Task: estimate the GGA-PBEsol result for Mg3HfB4 [P-6m2].
Answer: formation energy per atom -0.42 eV atom⁻¹

Task: estimate the r²SCAN+rVV10 result for monoclinic SrBr2·2H2O [C2/c].
Answer: formation energy per atom -1.56 eV atom⁻¹
In experiments on SrBr2(H2O)2 (phase not stated), the formation enthalpy is -1330 kJ/mol, or -1.53 eV/atom (single crystal).

Q: What does r²SCAN+rVV10 give for tetragonal PbHfO4 [I41/a]?
A: The formation energy per atom is -2.40 eV atom⁻¹.

Task: estimate the GGA-PBEsol result for tetragonal LiCaHfPd [P4/nmm].
Answer: formation energy per atom -0.36 eV atom⁻¹

Task: estimate the r²SCAN result for Ca3S2F2 [R-3m].
Answer: formation energy per atom -3.20 eV atom⁻¹

Q: What does r²SCAN give for trigonal Hf2Pb2B [P-3m1]?
A: The formation energy per atom is -0.27 eV atom⁻¹.

Q: What does r²SCAN give for Na2LiAu3 [P63/mmc]?
A: The formation energy per atom is -0.45 eV atom⁻¹.

Q: What does r²SCAN+rVV10 give for beta-CsBiS2 [P21/c]?
A: The formation energy per atom is -0.91 eV atom⁻¹.

Q: What does GGA-PBE give for Rb2Rh3Pb5 [R-3m]?
A: The formation energy per atom is -0.11 eV atom⁻¹.

Task: estimate the DFT-LDA result for RhVO4 [Pnma].
Answer: formation energy per atom -1.95 eV atom⁻¹

Task: estimate the r²SCAN result for tetragonal HfNi2Si2 [I4/mmm].
Answer: formation energy per atom -0.77 eV atom⁻¹

Q: What does GGA-PBEsol give for trigonal PdPtSb2 [P-3m1]?
A: The formation energy per atom is -0.45 eV atom⁻¹.

Task: estimate the GGA-PBE result for trigonal CaNb2CN2 [P-3m1].
Answer: formation energy per atom -0.98 eV atom⁻¹

Q: What does r²SCAN give for Tb3TlC [Pm-3m]?
A: The formation energy per atom is -0.61 eV atom⁻¹.

Q: What does r²SCAN give for trigonal Al3SiCN3 [P3m1]?
A: The formation energy per atom is -1.28 eV atom⁻¹.

Task: estimate the r²SCAN result for RbCu3S2 [C2/m].
Answer: formation energy per atom -0.57 eV atom⁻¹

Q: What does r²SCAN give for MnP-type tungsten phosphide [Pnma] (non-spin-polarized)?
A: The formation energy per atom is -0.39 eV atom⁻¹.

Q: What does r²SCAN give for Tl2Ca3O6 [C2/m]?
A: The formation energy per atom is -2.08 eV atom⁻¹.

Task: estimate the r²SCAN result for trigonal CaAlSiH [P3m1].
Answer: formation energy per atom -0.47 eV atom⁻¹

Task: estimate the r²SCAN result for rhombohedral Mg2InNbO6 [R3].
Answer: formation energy per atom -2.69 eV atom⁻¹

Q: What does r²SCAN give for CaPtGe3 [I4mm]?
A: The formation energy per atom is -0.60 eV atom⁻¹.

Q: What does r²SCAN give for orthorhombic LiBaPt [Pnma]?
A: The formation energy per atom is -0.63 eV atom⁻¹.

Task: estimate the r²SCAN+rVV10 result for monoclinic cesium metaborate [C2].
Answer: formation energy per atom -2.37 eV atom⁻¹
Measurements on CsBO2 (R-3c) find a formation enthalpy of -972 kJ/mol (298 K).

Task: estimate the r²SCAN result for monoclinic Ni6Ge6H [Cm] (non-spin-polarized).
Answer: formation energy per atom -0.15 eV atom⁻¹

Task: estimate the r²SCAN result for DyMgSi [Pnma].
Answer: formation energy per atom -0.59 eV atom⁻¹

Task: estimate the r²SCAN result for orthorhombic Bi2Se3 [Pnma].
Answer: formation energy per atom -0.42 eV atom⁻¹
When Bi2Se3 (R-3m) is measured, the formation enthalpy is -33.5 kcal/mol (298 K, high-temperature calorimetry).

Task: estimate the BEEF-vdW result for rhombohedral KNa2Sc2O4F [R-3m].
Answer: formation energy per atom -2.85 eV atom⁻¹

Task: estimate the r²SCAN result for tetragonal Nb5Cu4Si4 [I4/m].
Answer: formation energy per atom -0.54 eV atom⁻¹

Task: estimate the r²SCAN result for Na3NO4 [Pmn21].
Answer: formation energy per atom -1.08 eV atom⁻¹

Q: What does r²SCAN give for Th7Rh3 [P63mc]?
A: The formation energy per atom is -0.61 eV atom⁻¹.
In experiments on it, the formation enthalpy is -757.3 kJ/mol (hexagonal, 298 K).

Task: estimate the r²SCAN result for C15 ZrV2 [Fd-3m].
Answer: formation energy per atom 0.06 eV atom⁻¹

Task: estimate the BEEF-vdW result for L12 LaPd3 [Pm-3m].
Answer: formation energy per atom -0.83 eV atom⁻¹